Computed values

## Cu1 Hf2 Si4 (#63)
BEEF-vdW results
density of states N(E) averaged over approximately E_F ± 0.4 eV: 0.257 states/eV per atom

## Pt5 W1 Zn4 (#123), (110) surface plane, t_film = 3.9 Å
PBEsol results
electron work function: 4.94 eV

## Nb1 Ti1 (#123), (110) surface plane, t_film = 12.1 Å
r2SCAN results
nearest-neighbor distance averaged over all atoms: 2.761 Å
film thickness measured between the outermost atomic centers: 9.782 Å
shortest interatomic distance d_min: 2.713 Å

## Ag1 In4 La5 (#123)
HSE12 results
density of states N(E) averaged over approximately E_F ± 0.2 eV: 0.495 states/eV per atom

## Ni1 O4 V1 (#15), (110) surface plane, t_film = 4.5 Å
PBEsol+DMFT results
long-time d-shell moment in the paramagnet (maximum over sites): 0.921 μB
largest instantaneous d-shell moment m_inst: 1.434 μB

## Sn2Si3C2Ge3 (I-4m2), (100) surface, 5.6 Å film
vdW-DF3-opt1 results
density of states N(E) averaged over approximately E_F ± 0.2 eV: 0.482 states/eV per atom

## Cs1 Se2 V1 (#15), (001) surface plane, t_film = 10.6 Å
SevenNet-l3i5 (machine-learned potential) results
surface energy σ: 0.37 J m⁻²

## SnAu2F8 (P-1), sheet, 1 layer
HISS results
computed energy band gap: 4.05 eV